Computed values

Calculations on NiAs-type IrSb with HSE06 (remark: doubtful: it includes the strain energy of another functional's geometry) yield an E_form of -0.4 eV/atom. Calculations on triclinic ZnScInSSe3 in P1, no. 1 with WC (remark: doubtful: it includes the strain energy of another functional's geometry) yield an E_form of -0.9 eV/atom. With PBEsol, we obtain for cubic Cs2KIrH6 in Fm-3m, no. 225 an E_form of -0.4 eV/atom. With HSE06, we obtain for rhombohedral In5N2P2Sb in R3m, no. 160 an E_form of 0.1 eV/atom. With rSCAN, we obtain for trigonal ScInPbI6 in P312, no. 149 (remark: doubtful: it includes the strain energy of another functional's geometry) an E_form of -1.2 eV/atom. Calculations on monoclinic SnGeS4 in P21, no. 4 with PET-MAD-S 1.6 (machine-learned potential) yield an E_form of -0.4 eV/atom. Calculations on monoclinic Mg3ZnGe2O8 in Cm, no. 8 with LDA (remark: doubtful: it includes the strain energy of another functional's geometry) yield an E_form of -2.4 eV/atom. Calculations on monoclinic MgZn5S5Se in Cm, no. 8 with LAK (remark: doubtful: it includes the strain energy of another functional's geometry) yield an E_form of -1.2 eV/atom. Calculations on tetragonal Pd2NiGa in P4/mmm, no. 123 with HSE06 yield an E_form of -0.5 eV/atom. With MACE-MPA-0+D3(BJ) (machine-learned potential), we obtain for monoclinic In2Ga2AlAs2Sb3 in Cm, no. 8 an E_form of -0.1 eV/atom. With PBEsol, we obtain for AgCuTlInSe4 in I-4 an E_form of -0.3 eV/atom. Calculations on tetragonal Cu2GaAlS4 in I-42m, no. 121 with MACE-MPA-0 (machine-learned potential) yield an E_form of -0.7 eV/atom.